Ru(0001) with a quarter monolayer of atomic oxygen adsorbed at hcp hollows in a (2×2) arrangement, surface Ru atom (bonded to O and 9 Ru, and to F of the adsorbate; 1.2 Å below the adsorbate-free surface's top heavy atom; one of 3 alike) beside reacted NF3 (split into FN (on Ru) and 2 × F (on Ru)), adsorbate coverage of 0.99 per nm²
functional: PBEsol ΔSCF on r²SCAN+rVV10 geometries
remark: its lab check passed, but had no case like this; other products may be lower
binding energy Eb of the ruthenium 3d5/2 level with respect to the Fermi energy after calibration to one experimental line: 280.23 eV
ΔEB(Ru 3d5/2) relative to the substrate line: 0.24 eV

V_OH defect (one H inside an O vacancy) in a-In-Ga-Zn-O with In:Ga:Zn = 5:1:3, EF at the CBM, chemical potentials referenced to ½O₂ and ½H₂
functional: DD-PBE0
remark: a learned potential made the glass; not checked against measurements
root-mean-square deviation of the formation energy from its site average, charge +1: 0.37 eV

anatase phase of TiO₂, biaxially strained (101) film, ε = -1%, space group C2/m
functional: DD-PBE0 on r²SCAN+rVV10 geometries
remark: not checked against measurements
computed band gap: 3.5 eV

gaseous Mo(SiCl2F)F4
functional: ωB97M-V//ωB97X-D3(BJ)
ground-state multiplicity: 2

bare Si(100), with buckled dimers (p(2×2)), O atom (in C5MoO5; bonded to C; O-C 1.14 Å) of reacted Mo(CO)6 (split into C5MoO5 (on Si) and CO (on Si)), coverage 0.85 per nm²
functional: r²SCAN on r²SCAN+rVV10 geometries
remark: other products may be lower
Bader atomic charge q(O) in the electronic ground state: -1.14 e

P-doped 2H-MoS₂ (P63/mmc) with 2.08% of S sites substituted (7.7×10²⁰ cm⁻³), neutral dopants periodically arranged in the layered bulk, cell fixed to the undoped r2SCAN+rVV10 one, spin-orbit interaction omitted
functional: r²SCAN on r²SCAN+rVV10 geometries
remark: not checked against measurements
rigid-band EV − EF of the undoped host at the same hole density: 0.382 eV
density of states at the Fermi energy for a rigid-band model of the pristine host with equal hole density: 3.4e+21 per eV per cm³

bare W(110), reaction C5H13O2Si* + H2 → C5H14O2Si + H* at a full inhibitor layer of trimethoxy(propyl)silane (bound by Si(nPr)(OMe)3 → SiC5H13O2* + CH2O* + ½ H2; 2.0 per nm²), 1.48 nm² cell, gas at 10 Pa
functional: transition-state theory on r²SCAN+rVV10
remark: this method missed its lab check on layers' densities and losses; a higher saddle may lie on the way; the loss may only thin the layer; the reference surface relaxed to a lower form
base-10 logarithm of the per-site net rate in s⁻¹ at 150 °C, assuming no competing reactions: -9.5
base-10 logarithm of the per-site net rate in s⁻¹ at 250 °C, assuming no competing reactions: -3.6
base-10 logarithm of the per-site net rate in s⁻¹ at 350 °C, assuming no competing reactions: -0.6
base-10 logarithm of the per-site net rate in s⁻¹ at 450 °C, assuming no competing reactions: 0.9

amorphous oxide with a metal composition of In:Ga:Zn = 5:1:6, O atom (bonded to 1 In, 1 Ga and 1 Zn; 3.85 Å from the defect) at an O vacancy holding two H (charge 0; as two H on metals; the missing O was bonded to 2 In and 1 Ga; nearest metals Ga at 1.8 Å, In at 2.1 Å, Zn at 3.0 Å, In at 3.2 Å and Zn at 3.4 Å)
functional: r²SCAN
remark: such values missed their lab check; a learned potential made the glass; includes a lasting rearrangement of the glass
¹⁷O quadrupolar coupling constant C_Q: -4.69 MHz
EFG asymmetry parameter η: 0.77

PtI₂_ad → PtI_ad + I_ad on PtSi (011) (Si-terminated, axes b < a < c)
functional: rev-vdW-DF2
remark: this method puts whole depositions too far uphill
surface reaction energy ΔE, each adsorbate in its own cell: -0.06 eV

adsorbed CHCHCHC(CH)CHC on Rh(111)
functional: optB88-vdW//rev-vdW-DF2
remark: the same calculation in rev-vdW-DF2 missed its lab check
formation energy referenced to gas-phase CH₄ and H₂: 6.88 eV

a shorted capacitor of tetragonal (P4mm) KNbO3 (001) between RuO2-ended SrRuO3(001) electrodes, 17 cation planes thick, ending in KO, cubic perovskite SrRuO3 strained to fit the film, abrupt single-domain model, planes counted from the interface that the polarization points away from
functional: r²SCAN+rVV10
remark: not checked against measurements
average cation Bader charge in cation layer 7: 0.83 e
average cation Bader charge in cation layer 8: 2.86 e
average cation Bader charge in cation layer 9: 0.83 e
average cation Bader charge in cation layer 10: 2.86 e
average cation Bader charge in cation layer 11: 0.83 e
average cation Bader charge in cation layer 12: 2.86 e

gas-phase Ru(CO)₃(PH₃)⁺ production via e⁻ + Ru(CO)₄(PH₃) → Ru(CO)₃(PH₃)⁺ + CO + 2e⁻
functional: ωB97M-V//ωB97X-D3(BJ)
remark: not checked against measurements; far from the other functionals
thermodynamic threshold energy at 0 K: 7.97 eV

O₂ interstitial in amorphous In-Ga oxide with a cation ratio of In:Ga = 2:1, n-type limit with EF at the CBM, vs. O₂ gas
functional: r²SCAN
remark: a learned potential made the glass; not checked against measurements, and a related check on crystals missed; without dispersion
std. dev. of E_form over sites bordering voids at charge 0: 0.55 eV
std. dev. of E_form over sites bordering voids at charge -1: 0.41 eV
std. dev. of E_form over sites bordering voids at charge -2: 0.64 eV

a Si dangling bond (backed by three O) with added CH3 near the interface of SiO2 on Si(001), 3.1 Å into the amorphous SiO2 from interface 1
functional: r²SCAN
remark: one site in one model; the site was built around H, so may be tight; a lower structure may be missing; not checked against measurements
passivation reaction energy (negative if exothermic) exchanging atoms with graphite and H2 molecules (Fermi level at mid-gap of Si): -3.07 eV
reaction energy ΔE of defect + CH₄ → passivated defect + 1/2 H₂ (Fermi level at Si midgap, negative when exothermic): -1.83 eV

gas-phase oxidative addition Ru(PhEt) + NH3 → RuH(PhEt)(NH2), PhEt: ethylbenzene
functional: ωB97X-D3(BJ) (ωB97X-V for some structures)
activation entropy ΔS‡ at 298 K and 1 bar (triplet pathway, relative to isolated reactants): -137.2 J/(mol K)
change in zero-point energy on going from the free reactants to the triplet transition state: -5.7 kJ/mol

zinc sulfide(111) surface (F4̄3m), 18.7 Å thick slab, stepped cut, 7.63 × 7.63 Å surface cell, γ = 60°, S atom 0.74 Å below the topmost atom on one of the two faces
functional: r²SCAN
remark: may depend on the slab's thickness
net Bader charge: -0.89 e
closest S-Zn contact: 2.265 angstrom

amorphous oxide with a metal composition of In:Ga:Zn = 1:3:6, Zn atom (bonded to 4 O; 3.39 Å from the defect) at an O vacancy (charge 0; the missing O was bonded to 1 Ga and 3 Zn; nearest metals Zn at 1.5 Å, Ga at 1.5 Å, Zn at 2.0 Å, Zn at 2.3 Å and Zn at 3.4 Å)
functional: HSE06 on r²SCAN geometries
remark: such values missed their lab check; a learned potential made the glass
⁶⁷Zn NQCC (C_Q): 37.7 MHz

gas-phase reaction ZnMe2 + NH3 → ZnMe(NH2) + CH4
functional: transition-state theory on CCSD(T)//PBE0-D3(BJ)
remark: not checked against measurements; the barrier from the reactants' complex may be much higher
log10 of the effective first-order rate constant in s⁻¹ for 100 Pa of coreactant at 200 °C: -8.8
log10 of the effective first-order rate constant in s⁻¹ for 100 Pa of coreactant at 300 °C: -6.5
log10 of the effective first-order rate constant in s⁻¹ for 100 Pa of coreactant at 400 °C: -5.0

gas-phase reaction BiH2Br → BiH2 + Br
functional: a collision-limit estimate on ωB97M-V//PBE0-D3(BJ)
remark: not checked against measurements
log10 of the upper limit to the high-pressure-limit rate constant (s⁻¹) at 200 °C: -10.5
log10 of the upper limit to the high-pressure-limit rate constant (s⁻¹) at 300 °C: -5.9
log10 of the upper limit to the high-pressure-limit rate constant (s⁻¹) at 400 °C: -2.7

reaction MoH2Cp2(g) → Mo(s) + 5 C2H2(g) + H2(g)
functional: rev-vdW-DF2
remark: this method missed its lab check, putting depositions too far uphill
reaction energy from total electronic energies: 10.73 eV
Gibbs reaction energy at 200 °C, all gases at 1 bar each: 6.29 eV
Gibbs reaction energy at 300 °C, all gases at 1 bar each: 5.46 eV
Gibbs reaction energy at 400 °C, all gases at 1 bar each: 4.63 eV

amorphous InGaZnO4, O atom (bonded to 1 Ga and 3 Zn; 2.79 Å from the defect) at interstitial H (charge -1; as H on metal; nearest metals In at 1.8 Å, Zn at 2.0 Å, Ga at 2.9 Å, Ga at 3.0 Å and Ga at 3.2 Å)
functional: LAK on r²SCAN geometries
remark: such values missed their lab check; a learned potential made the glass; usually not the lowest form at this charge; includes a lasting rearrangement of the glass
¹⁷O quadrupolar coupling constant C_Q: -2.88 MHz

gas-phase electron-impact dissociative ionization Ge(SiH₃) + e⁻ → Ge⁺ + SiH₃ + 2e⁻
functional: B2GP-PLYP-D3(BJ)//ωB97X-D3(BJ)
remark: not checked against measurements
thermodynamic threshold energy at 0 K: 10.06 eV

one V atom on free-standing pristine monolayer 1H-MoTe2
functional: RPBE on r²SCAN+rVV10 geometries
remark: not checked against measurements; assumes that the spin changes freely
Eb for penetration through the sheet, from the most stable site: 3.10 eV

Pd₂Zn (Pnma), r2SCAN-relaxed structure, b < a < c
functional: r²SCAN with spin–orbit coupling + Boltzmann transport with a constant relaxation time
remark: the same calculation in r2SCAN missed its lab check on Hall coefficients for a constant mean free path
ordinary RH (B ∥ a, B → 0, 295 K): -3.09 ×10⁻¹⁰ m³/C
weak-field ordinary Hall coefficient at 295 K with the magnetic field along the b axis: -1.48 ×10⁻¹⁰ m³/C
low-field ordinary RH (295 K, H ∥ c): 0.533 ×10⁻¹⁰ m³/C
orientation-averaged normal Hall coefficient at 295 K (low field, negative for n-type conduction): -1.34 ×10⁻¹⁰ m³/C